Simulation summary

compound & space group & system & method & result \\
\hline
ordered Cd$_{0.25}$Hg$_{0.75}$S & R3m & +1.6% uniaxial deformation along [1-100] & Stillinger-Weber (force field) & cell volume per atom 25.2 Å³ per atom \\
Pb2MgSe3 & Immm & +1% biaxial strain in the (001) plane & GGA-PBEsol & directionally averaged hole effective mass (harmonic mean) 0.189 m_e; strain energy 1.508 meV per atom; mean in-plane stress σ$_{∥}$ (positive = tensile) 1.006 GPa \\
W-Ru-Ag-Al compound W$_{3}$Ru$_{3}$AgAl & Pmm2 & - & TM & formation energy from the elements 0.29 eV/atom \\
AsCs$_{2}$H$_{4}$O$_{8}$P & C2 & - & HSE & calculated bandgap 6.32 eV \\
CdCu$_{2}$GeTe$_{4}$ & I-4 & - & GGA-PBEsol & formation energy from the elements 0.00 eV/atom \\
Pt-Zn-Ga compound PtZn$_{2}$Ga & P6$_{3}$/mmc & - & PET-OMat-S (machine-learned potential) & K$_{0}$ 113 GPa \\
CoRhSiSnSr & Imm2 & - & LDA & cell volume per atom 18.4 Å³ per atom \\
AsGa$_{3}$InSb$_{3}$ & P3m1 & - & SevenNet-0 (machine-learned potential) & cell volume per atom 29.9 Å³ per atom \\
PtZrSnSe$_{6}$ (platinum zirconium tin selenide) & P312 & using the HfZrSnSe$_{6}$ cell parameters & HSE & calculated bandgap 1.08 eV \\
C$_{20}$H$_{10}$N$_{2}$ & P-1 & pressurized to 6 GPa & LDA & m$_{e}$* 1.83 m_e \\
ordered Hf$_{1.5}$Zr$_{0.5}$C & Pm & -2% uniaxial deformation along [010] & r²SCAN & density of states within about 0.2 eV of the Fermi energy 0.515 states/eV per atom; strain energy 4.772 meV per atom; tension-positive uniaxial stress -5.083 GPa \\
Cu-Pt-Al compound Cu$_{4}$PtAl$_{5}$ & P4/mmm & - & EAM (force field) & lowest optical phonon frequency at Γ (imaginary shown as negative) 54.02 cm^-1 \\